Simulation summary

Q: What does r2SCAN+rVV10 give for Pb2SeO4F2 in C2/c?
A: The mean electron mass is 0.99 m_e.

Task: estimate the WC result for PbN3Br in No. 62.
Answer: mean electron mass 0.64 m_e

Q: What does r2SCAN+D4 give for Ba2HgO2Br2 in No. 12?
A: The mean electron mass is 0.54 m_e.

Q: What does HSE12s give for Al5P2Sb3 in No. 119?
A: The mean electron mass is 0.24 m_e.